Computed values

| crystal | symmetry | functional | remark | result |
|---|---|---|---|---|
| SrCaAgAs | F-43m, cubic | HLE17 | doubtful: the gap is so narrow that the bands may be inverted | directional harmonic mean hole mass ⟨1/mh*⟩⁻¹ 0.140 m_0 |
| AgCN | P6mm, hexagonal | rev-vdW-DF2 | - | directional harmonic mean hole mass ⟨1/mh*⟩⁻¹ 1.339 m_0; C11 19.64 GPa; C12 5.78 GPa; C13 4.07 GPa; C33 490.5 GPa |
| Rb2BaThSe4 | P2/m, monoclinic | r2SCAN+D3(BJ)+SOC | doubtful | directional harmonic mean hole mass ⟨1/mh*⟩⁻¹ 0.748 m_0 |
| LaLuNSeF | C2/m | DFT-r2SCAN | doubtful | directional harmonic mean hole mass ⟨1/mh*⟩⁻¹ 2.230 m_0 |